DFT results

r2SCAN gives the (101) facet of orthorhombic MnZrGe in No. 62 a work function φ of 3.59 eV.